Crystal  System  Method  Remark  Electronic adsorption energy ΔE_ads, exothermic negative [eV]
HBr on hydroxyl-covered β-Ga₂O₃(010), terminal OH density 5.8 nm⁻², bridging OH density 5.8 nm⁻²  coverage 0.73 per nm², intact  r2SCAN+rVV10  not checked against measurements; at best metastable, as a reacted form is lower in r2SCAN+rVV10  -0.40